DFT results

At the PBEsol level, wurtzite ZnTe (space group P63mc) shows a length of lattice vector a of 4.278 Å, a length of lattice vector c of 7.044 Å, a volumetric mass density of 5.740 g/cm3, a mean NN distance of 2.626 Å and a shortest nearest-neighbor distance of 2.626 Å. Measurements on ZnTe (P63mc) find a = 4.31, c = 7.09 Å (wurtzite, 298 K). Measurements on ZnTe (zincblende, F-43m) find a density of 5.7 g/cm³. According to PBEsol, wurtzite beryllium telluride has a length of lattice vector a of 3.948 Å and a length of lattice vector c of 6.520 Å.